orthorhombic Hf0.5Zr0.5O2(100) film on an amorphous SiO2 substrate, added Al atom (bonded to 4 O at 1.74 to 1.84 Å; 1.2 Å into the orthorhombic Hf0.5Zr0.5O2 from the interface) at an O vacancy with 2 Al in place of Hf and Zr beside it (charge -2; 1.0 Å into the orthorhombic Hf0.5Zr0.5O2 from the interface) in a stack
functional: HSE06 ΔSCF
remark: atoms' shifts narrowly missed their lab check; one small model of the interface; the alloy is an ordered stand-in
core-level Al 2p binding energy (from the valence band maximum of orthorhombic Hf0.5Zr0.5O2, calibrated to one measured line): 70.94 eV